FeP3 in P-1, electrons by r2SCAN+SOC (remark: The undoped crystal's own electrons and holes change the coefficient by 10 μV/K or more up to 10¹⁸ per cm³ at 600 K and up to 10¹⁹ at 900 K, and the second set's often at heavier doping and lower temperature too. Those values hang on the gap, and on giving electrons and holes the same relaxation time. r2SCAN usually makes a gap too narrow) -> maximum PF/τ at room temperature 13 ×10¹⁰ W/(m K² s), maximum PF/τ at 600 K 20 ×10¹⁰ W/(m K² s), maximum PF/τ at 900 K 22 ×10¹⁰ W/(m K² s)
K$_{2}$LiAlH$_{6}$ in R$\bar{3}$m by HSE -> ε$_{∞}$ 3.15, optical refractive index 1.78, birefringence magnitude 0.015, sub-gap reflectivity R 0.078, electronic contribution to the polarizability 12.1 Å³ per formula unit
manganese tetraboride in Pnnm by r²SCAN -> mean linear CTE at room temperature 5.0 ppm/K, mean CLTE, 300 K to 1000 K 7.5 ppm/K, α$_{L}$ (full QHA, 300 K) 5.1 ppm/K, Gruneisen constant at room temperature 1.23, thermal pressure coefficient γ$_{V}$ at room temperature 4.0 MPa/K, zero-point volume expansion 1.10 % of volume
ordered W$_{0.5}$Mo$_{0.5}$O$_{3}$ in R3m, conduction electrons by r2SCAN+SOC -> Seebeck coefficient at 900 K and a carrier concentration of 1e+18 cm⁻³ -764 uV/K, Seebeck coefficient at 900 K and a carrier concentration of 1e+19 cm⁻³ -566 uV/K, Seebeck coefficient at 900 K and a carrier concentration of 1e+20 cm⁻³ -370 uV/K, Seebeck coefficient at 900 K and a carrier concentration of 1e+21 cm⁻³ -191 uV/K
Sr6ScCr(BO3)6 in R-3, at 600 K by r2SCAN+U -> lattice thermal conductivity along the a axis within a single 100 nm grain 1.3 W/(m K), intragrain lattice thermal conductivity along b for a grain size of 100 nm 1.3 W/(m K), intragrain lattice thermal conductivity along c for a grain size of 100 nm 1.7 W/(m K)
Co3Al9Si in P63/mmc by r²SCAN -> ħω_p,a 3.7 eV, c-axis plasma frequency 3.2 eV
AlVO4 in P2/c by HSE -> ε$_{∞}$ 5.60, optical refractive index 2.37, birefringence magnitude 0.271, sub-gap reflectivity R 0.165, electronic contribution to the polarizability 7.89 Å³ per formula unit
AgScTe$_{2}$ in P$\bar{4}$2$_{1}$m, at 300 K by r2SCAN+rVV10 -> 50% quantile of the κ$_{L}$-weighted phonon frequency distribution 27 1/cm, 90% quantile of the κ$_{L}$-weighted phonon frequency distribution 115 1/cm